Calculated properties

| Compound | Case | Method | Result |
|---|---|---|---|
| the gas-phase dissociative ionization e⁻ + c-C4H6F2 → C4H6F⁺ (SMILES F[C]1CCC1) + F + 2 e⁻ | parent molecule: 1,1-difluorocyclobutane | r2SCAN-D4//ωB97X-D3(BJ) | thermochemical threshold energy at 0 K 12.17 eV |
| *CF2C(O)O → *CFC(O)O + *F over Rh(211) | - | RPBE//rev-vdW-DF2 | activation barrier from the adsorbed reactant 0.78 eV |